Task: estimate the N12 result for InGa<sub>5</sub>As<sub>3</sub>Sb<sub>3</sub> [No. 156] (remark: without LO-TO splitting).
Answer: highest phonon wavenumber at q = 0 (without LO–TO splitting) 257 cm-1

Task: estimate the r2SCAN+rVV10 result for GeAs<sub>2</sub>Te<sub>4</sub> [No. 166] (under uniaxial strain of -3.6% in the [1-100] direction, other dimensions fixed) (remark: without LO-TO splitting).
Answer: highest phonon wavenumber at q = 0 (without LO–TO splitting) 208 cm-1

Task: estimate the DFT-PBEsol result for MgCd2ZnSe4 [Amm2] (remark: without LO-TO splitting).
Answer: highest phonon wavenumber at q = 0 (without LO–TO splitting) 293 cm-1

Q: What does DFT-PBEsol give for Ru<sub>3</sub>CuAl<sub>2</sub> [No. 123] (remark: without LO-TO splitting)?
A: The highest phonon wavenumber at q = 0 (without LO–TO splitting) is 332 cm-1.

Q: What does GFN1-xTB (tight binding) give for Zr<sub>3</sub>SSe<sub>5</sub> [No. 156] (+2% (0001) biaxial strain) (remark: doubtful: it relaxed to a cell whose proportions differ from the given one's by over 8%; without LO-TO splitting)?
A: The highest phonon wavenumber at q = 0 (without LO–TO splitting) is 239 cm-1.

Task: estimate the PET-OMat-S (machine-learned potential) result for Mg<sub>4</sub>ZnO<sub>5</sub> [No. 71] (remark: without LO-TO splitting).
Answer: highest phonon wavenumber at q = 0 (without LO–TO splitting) 593 cm-1

Task: estimate the HSE06+D3(BJ) result for As<sub>2</sub>Se<sub>3</sub> [No. 12] (under uniaxial strain of +3% in the [100] direction, other dimensions fixed) (remark: without LO-TO splitting).
Answer: highest phonon wavenumber at q = 0 (without LO–TO splitting) 263 cm-1

Task: estimate the PET-OMat-S (machine-learned potential) result for SrCaNb<sub>2</sub>B<sub>8</sub> [No. 71] (remark: without LO-TO splitting).
Answer: highest phonon wavenumber at q = 0 (without LO–TO splitting) 757 cm-1